Simulation summary

Q: What does r²SCAN give for Al₃Y₃AgCuZn in P6̄, No. 174?
A: The formation energy is -0.51 eV/atom.